DFT results

r2SCAN+SOC predicts that Ge substituting for Al in Sr3Al2Si2 in C2/m (1 in 10) (remark: doubtful: it includes the strain energy of another functional's geometry) has an energy of substitution of -0.34 eV.

LDA+U gives the (100) face of YBiV2O8 in I-4m2, No. 119 (7.2 Å slab) (remark: doubtful: it includes the strain energy of another functional's geometry) a γ_surf of 0.61 J m⁻².

hybrid DFT (HSE06) gives Ga-site Ge (GeGa) in Mg9InGa2 in P4/mmm, No. 123 (25% Ge doping) a N(E) within ~0.4 eV of E_F of 0.338 states/eV per atom.

hybrid DFT (HSE06) gives Bi substituting for Sn in ZnIn2SnO6 in R3 (1 in 7) (remark: doubtful: it includes the strain energy of another functional's geometry) an energy of substitution of 3.19 eV.

DFT (r2SCAN) predicts that the (100) surface of Pd4AuIn in C2/m (4.2 Å film) has a workfunction of 4.40 eV.

MACE-MPA-0 (machine-learned potential) predicts that S-site Se (SeS) (site 2 of 6) in AgP2BiS6 in P-1, No. 2 (1 in every 24 substituted) has an energy of substitution of 0.18 eV.

rMS-RPBEl gives Sn3PbSSeTe2 in I4mm (remark: doubtful: it includes the strain energy of another functional's geometry) a ΔE_f of -0.27 eV per atom.

DFT (r2SCAN) predicts that a neutral Al-site vacancy (VAl) (next to 6 Al and 6 Zr) in HfZr3Al2C2 in P3m1, No. 156 (32-atom simulation cell, with respect to the elemental phases) has an E_f of 2.66 eV.

DFT (PBEsol) predicts that La-site Zr (ZrLa) in Ba3Mg4La in P4/mmm, No. 123 (1 in every 4 substituted) has a N(E) within ~0.4 eV of E_F of 0.971 states/eV per atom.

DFT (PBEsol) predicts that the (110) face of Ge3C2 in Imm2, No. 44 (11.4 Å slab) has a γ_surf of 1.70 J m⁻².

r2SCAN+rVV10 gives Mg substituting for Sn in 1T-SnSe2 in P-3m1 (1 in 9) a lattice constant a of 3.868 Å, a c-axis length of 5.836 Å, a mean dopant-site bond length (CN = 6) of 2.720 Å and a volumetric strain based on volume per atom of -4.497 %.

hybrid DFT (HSE06) predicts that neutral Li at an interstitial site (Li_{i}) in CsLaIn2Br6 in R3, No. 146 (40-atom simulation cell, with respect to the elemental phases) (remark: doubtful: it includes the strain energy of another functional's geometry) has an E_f of 0.49 eV.